DFT results

| Formula | Symmetry | Functional | Result |
|---|---|---|---|
| Y2Pd3Ag4 | C2/m | r2SCAN meta-GGA | interband ε2 (0.5 eV) 53; interband ε2 (0.75 eV) 38; interband ε2 (1 eV) 26; interband ε2 (1.25 eV) 19; interband ε2 (1.5 eV) 14; interband ε2 (2 eV) 11 |
| tetragonal CaNiGeH | P4/nmm | r2SCAN meta-GGA | interband ε2 (0.5 eV) 17; interband ε2 (0.75 eV) 6.2; interband ε2 (1 eV) 5.5; interband ε2 (1.25 eV) 9.8; interband ε2 (1.5 eV) 17; interband ε2 (2 eV) 9.6 |
| monoclinic CaPdZn11 intermetallic | C2/m | r2SCAN meta-GGA | interband ε2 (0.5 eV) 153; interband ε2 (0.75 eV) 80; interband ε2 (1 eV) 45; interband ε2 (1.25 eV) 32; interband ε2 (1.5 eV) 26; interband ε2 (2 eV) 18 |
| cubic RuRhIn2 intermetallic | Fm-3m | r2SCAN meta-GGA | interband ε2 (0.5 eV) 16; interband ε2 (0.75 eV) 14; interband ε2 (1 eV) 13; interband ε2 (1.25 eV) 15; interband ε2 (1.5 eV) 16; interband ε2 (2 eV) 21 |
| rhombohedral La2Mg3Al intermetallic | R-3m | r2SCAN meta-GGA | interband ε2 (3 eV) 7.9; interband ε2 (5 eV) 7.1 |
| ScNi9Al2 | P4/mmm | r2SCAN meta-GGA | interband ε2 (3 eV) 12; interband ε2 (5 eV) 8.1 |
| monoclinic Ca2YHfAs4 (calcium yttrium hafnium arsenide) | P2/m | r2SCAN meta-GGA | interband ε2 (0.5 eV) 11; interband ε2 (0.75 eV) 18; interband ε2 (1 eV) 9.0; interband ε2 (1.25 eV) 10; interband ε2 (1.5 eV) 12; interband ε2 (2 eV) 9.5 |
| monoclinic Sc6P2N | P2_1/c | r2SCAN meta-GGA | interband ε2 (3 eV) 7.3; interband ε2 (5 eV) 8.5 |
| monoclinic Ni4CuSi (nickel copper silicide) | C2/m | r2SCAN meta-GGA | interband ε2 (0.5 eV) 80; interband ε2 (0.75 eV) 53; interband ε2 (1 eV) 40; interband ε2 (1.25 eV) 30; interband ε2 (1.5 eV) 22; interband ε2 (2 eV) 15 |
| orthorhombic Rh2ZnIn2 intermetallic | Immm | r2SCAN meta-GGA | interband ε2 (0.5 eV) 37; interband ε2 (0.75 eV) 24; interband ε2 (1 eV) 27; interband ε2 (1.25 eV) 20; interband ε2 (1.5 eV) 18; interband ε2 (2 eV) 14 |
| Sc6SiP2Te3 | C2/m | r2SCAN meta-GGA | interband ε2 (0.5 eV) 2.1; interband ε2 (0.75 eV) 2.4; interband ε2 (1 eV) 4.4; interband ε2 (1.25 eV) 7.1; interband ε2 (1.5 eV) 10; interband ε2 (2 eV) 12 |
| orthorhombic PtAu2Zn4 intermetallic | Cmmm | r2SCAN meta-GGA | interband ε2 (0.5 eV) 95; interband ε2 (0.75 eV) 64; interband ε2 (1 eV) 33; interband ε2 (1.25 eV) 25; interband ε2 (1.5 eV) 18; interband ε2 (2 eV) 11 |
| Ti2Mo3Si4 | P21/c | r2SCAN meta-GGA | interband ε2 (0.5 eV) 98; interband ε2 (0.75 eV) 64; interband ε2 (1 eV) 40; interband ε2 (1.25 eV) 32; interband ε2 (1.5 eV) 23; interband ε2 (2 eV) 16 |
| orthorhombic NbCuZnAl intermetallic | Pmmm | r2SCAN meta-GGA | interband ε2 (3 eV) 14; interband ε2 (5 eV) 9.4 |
| MnCrN2 | P63/mmc | r2SCAN meta-GGA | interband ε2 (0.5 eV) 27; interband ε2 (0.75 eV) 31; interband ε2 (1 eV) 25; interband ε2 (1.25 eV) 27; interband ε2 (1.5 eV) 19; interband ε2 (2 eV) 15 |
| orthorhombic HfCoNiCu intermetallic | Pmmm | r2SCAN meta-GGA | interband ε2 (3 eV) 24; interband ε2 (5 eV) 8.4 |